Crystal  Symmetry  experiment  Method  Result
lanthanum titanium aluminum oxide (LaTiAl$_2$O$_6$)  R32, rhombohedral  -  PET-OMat-S (machine-learned potential)  volume 10.5 Å³/atom
Heusler MnNi2Sn  Fm-3m  saturation moment per atom 1.05 μB (L21, spontaneous magnetisation at 4.2 or 5 K)  DFT (LDA)  net moment 1.00 μB/atom